Computed values

HSE gives AgMnBr3 in C2/m a calculated largest energy gap near the Fermi level of 3.331 eV, a calculated E$_{LUMO}$ − E$_{HOMO}$ of 3.331 eV and a highest spin magnetic moment among all atomic sites of 4.554 Bohr magnetons.